Simulation summary

Q: What does PBE+D3(BJ) give for Ga4TeSe3 [P3m1] (uniaxially strained by +1.5% along [1-100])?
A: The computed VBM–CBM gap is 0.33 eV.